free-standing (110) slab of cubic (Fm-3m) HfO₂ with 7 cation layers, clean surface, symmetry-constrained
functional: HSE06 on r2SCAN+rVV10 geometries
remark: not checked against measurements; keeps its phase only while its symmetry is held
γ_surf (mean of both faces): 1.53 J/m²
energy measured from that of the bulk P21/c monoclinic structure: 728.9 meV per cation
size of the vacuum-level shift from one face to the other: 0.00 eV

a free-standing (-111) film of 4 cation layers cut from monoclinic (P21/c) ZrO2, bare
functional: one-shot HSE06 on r2SCAN+rVV10 orbitals and geometries
remark: not checked against measurements
γ_surf (mean of both faces): 1.04 J/m²
energy measured from that of the bulk P21/c monoclinic structure: 360.9 meV per cation

isolated slab with 6 metal-atom layers built from bulk ferroelectric Pca21 Hf₀.₅Zr₀.₅O₂ in the (100) orientation, each surface takes up 1 O as peroxide per 26 Å² cell, polar direction c, Hf and Zr ordered in alternate layers
functional: r2SCAN+rVV10
remark: not checked against measurements
γ_surf (mean of both faces, relative to the crystal and free O2 at 0 K): 1.84 J/m²
formation energy relative to monoclinic P21/c bulk and gas-phase O₂ at 0 K: 526.8 meV per cation
bulk energy of the parent phase with respect to monoclinic P21/c bulk: 38.7 meV per cation
reaction energy per O added to the bare film as a peroxide from O₂ (negative if favourable): -0.054 eV
vacuum level of the positively polarized surface relative to the negatively polarized surface: -0.18 eV
ionization potential change ΔI compared with the bare slab (bulk valence band top to vacuum level, both faces averaged): -0.14 eV